Computed values

The band of the O-H stretch of weakly hydrogen-bonded OH bonded to Si (one mode per cell) at the reacting site after the step O-H* + SiH3(NiPr2) → O-SiH3* + HNiPr2 on a-SiO2 (4.1 OH/nm²) (A_cell = 1.5 nm²) was studied in r2SCAN+rVV10 (remark: one small patch, and a learned potential made the glass; the product may have lower forms), where its mean internuclear distance r of the bonds taking part in the stretch equals 0.963 Å, its Cartesian harmonic force constant k coupling the two atoms along their bond equals 48.4 eV/Å² and its hydrogen-bond length from H to H equals 1.93 Å.